Calculated properties

CuCl(110) facet, reaction Cu* + DME(g) → Cu(DME)* (DME = 1,2-dimethoxyethane) at a top Cu atom (originally bonded to 3 Cl), surface unit cell of 1.60 nm² by HSE06-D3(BJ)//r2SCAN+rVV10 (remark: not checked against measurements; the whole slab distorted, so it may not be the real surface) -> energy of reaction for ligand uptake -0.80 eV
MnCl2(10-14), reaction Mn(OH)* + Cl* + H2O(g) → Mn(OH)2* + HCl(g) at a top Mn atom (originally bonded to 5 Cl), 1.58 nm² cell by RPBE//r2SCAN+rVV10 (remark: not checked against measurements) -> energy of reaction for ligand uptake 0.40 eV
beta-ZrF$_4$ ($\bar{1}$11), reaction Zr(NMe2)* + F* + HNMe2(g) → Zr(NMe2)2* + HF(g) at a top Zr atom (originally bonded to 6 F), surface unit cell of 1.80 nm² by RPBE//r2SCAN+rVV10 (remark: not checked against measurements; a state may be metastable) -> energy of reaction for ligand uptake 1.99 eV
InF$_3$(01$\bar{1}$2) facet, reaction In* + F* + CF3COOH(g) → In(CF3COO)* + HF(g) at a top In atom (originally bonded to 6 F), surface unit cell of 1.17 nm² by ωB97M-V//r2SCAN+rVV10 (remark: not checked against measurements) -> energy of reaction for ligand uptake -0.69 eV
amorphous ZrF4, reaction Zr* + F* + Zn(C2H5)2(g) → Zr(C2H5)* + ZnF(C2H5)(g) at a top Zr atom (originally bonded to 6 F), 1.39 nm² cell by r2SCAN+rVV10 (remark: not checked against measurements; one site of one small amorphous model) -> energy of reaction for ligand uptake 1.01 eV
fluorinated m-ZrO$_2$($\bar{1}$11) with 18.0 F/nm², reaction Zr(OiPr)2* + F* + iPrOH(g) → Zr(OiPr)3* + HF(g) at a top Zr atom (originally bonded to 6 F; already out on the surface, 6.4 Å from its lattice site), reconstructed surface, 1.33 nm² cell by r2SCAN+rVV10 (remark: not checked against measurements; includes a rearrangement of the surface; the surface has many rebuilt forms, and lower ones may exist; the surface is metastable, as it has a lower form) -> energy of reaction for ligand uptake 0.09 eV
adatom on Ni(111), reaction Ni(PF3)2* + PF3(g) → Ni(PF3)3* at the added Ni atom (originally bonded to 3 Ni), surface unit cell of 1.30 nm² by RPBE//r2SCAN+rVV10 (remark: not checked against measurements; a state may be metastable) -> energy of reaction for ligand uptake -0.23 eV
(10$\bar{1}$4) CoCl$_2$ with one additional CoCl$_2$ unit, reaction Co(hfac)* + Cl* + Hhfac(g) → Co(hfac)2* + HCl(g) at the added Co atom (originally bonded to 4 Cl), surface unit cell of 1.49 nm² by RPBE//r2SCAN+rVV10 (remark: not checked against measurements; its electronic state is in doubt) -> energy of reaction for ligand uptake 1.01 eV